Task: estimate the r2SCAN meta-GGA result for lithium superoxide (Cccm).
Answer: largest local moment 0.30 μB and magnetic polarization J 0.00 T

Q: What does r2SCAN meta-GGA give for InV2O6 (P2_1/m)?
A: The average volume per atom is 10.8 Å³/atom.

Task: estimate the r2SCAN meta-GGA result for the (0 0 1) surface plane of LaTiBi (P4/nmm).
Answer: WF 2.52 eV

Task: estimate the r2SCAN+U result for RbFeMo2O8 (P-3).
Answer: magnetization M 0.00 μB/atom